Simulation summary

HSE06 run on Cs₂Mg₂Au₂SeS₃ (Cm) (remark: doubtful: it includes the strain energy of another functional's geometry) finished: ΔE_mix vs. Cmme CsMgAuS₂ and Cmme CsMgAuSe₂ = 1.256 meV atom⁻¹